Calculated properties

compound, symmetry, system, method, density ρ [g cm⁻³], mean nearest-neighbour (NN) spacing [Å], cell parameter a [Å], lattice parameter b [Å], lattice constant c [Å], average distance from Ca to its 8 nearest neighbors [Å]
CaCdF4, Pmmn, 2 + 2 superlattice, r2SCAN, 4.779, 2.340, 3.825, 5.415, 7.665, 2.349